Simulation summary

Sn_{Tl} in lithium thallium telluride Li3TlTe3 [Pm-3m] (1-in-8 replacement) was studied in r²SCAN+rVV10 (remark: doubtful), where its substitution energy equals -0.78 eV.

Within PET-MAD-S 1.6 (machine-learned potential), the (0001) face of W-Pb compound WPb2 [P6222] (7.6-Å-thick slab) is found to have a γ_surf of 0.56 J m-2.

Within PBE, the (100) face of HfO2 (hafnium(IV) oxide) [Pca21] (5.2-Å-thick slab) is found to have an EA of 3.20 eV. Experiment gives HfO2 (phase not stated) an electron affinity of 2.7 eV.

the rubidium sodium telluride RbNaTe [F-43m] was studied in PBE+D3, where its volume equals 43.4 A^3/atom.

the beryllium zinc oxide BeZnO2 [I-42d] was studied in HSE06@PBE, where its computed smallest valence-to-conduction band gap at the same k-point equals 4.458 eV.

Within r2SCAN, I_{Se} in copper rhodium selenide CuRh2Se4 [I41/amd] (1-in-16 replacement) is found to have a unit-cell parameter a of 7.331 Å, a c of 10.38 Å, a mean dopant–neighbour distance over the 4 closest atoms of 2.662 Å and a change in average atomic volume of 2.003 %.

Within PET-MAD-S 1.6 (machine-learned potential), the scandium niobium carbide ScNbC2 [R-3m] is found to have a volume of 11.9 A^3/atom.

Within PET-MAD-S 1.6 (machine-learned potential), the (001) surface of TaW6 [C2/m] (14.0 Å film) is found to have a γ_surf of 3.92 J m-2.

Within optB86b-vdW, the (11-20) face of AgTaO3 (silver tantalate) [R-3c] (11.0-Å-thick slab) (remark: doubtful: it includes the strain energy of another functional's geometry) is found to have a γ_surf of 1.09 J m-2.

A neutral Ge vacancy in rutile GeO2 [P42/mnm] (24-atom cell, Ge-rich) was studied in PBE, where its defect formation enthalpy ΔHf equals 10.87 eV.

Within PBEsol, the (111) face of Fe (elemental iron) [Fm-3m] (5.9-Å-thick slab) (remark: doubtful) is found to have a density of states within about 0.2 eV of the Fermi energy of 1.640 states/eV per atom.

the lanthanum yttrium tantalum oxide LaYTa2O8 [C2] was studied in MACE-MPA-0+D3(BJ) (machine-learned potential), where its B0 equals 148 GPa.

Ge substituting for Si (site 4 of 4) in TiNbSi4 [Amm2] (25% Ge) was studied in rVV10, where its density of states within about 0.4 eV of the Fermi energy equals 0.423 states/eV per atom.

the zirconium tin platinum sulfide Zr2SnPtS8 [C2/m] was studied in GFN1-xTB (tight binding) (remark: doubtful: it relaxed to a cell whose proportions differ from the given one's by over 8%), where its volume equals 19.0 A^3/atom.

Within HSE06, a 2D sheet of GaIn3Te2Se2 [Cm] (layer number N = 1) is found to have a computed smallest valence-to-conduction band gap at the same k-point of 2.036 eV.

Within PBE, the (010) face of calcium tin germanide Ca2SnGe [Amm2] (7.1-Å-thick slab) is found to have a density of states within about 0.2 eV of the Fermi energy of 0.659 states/eV per atom.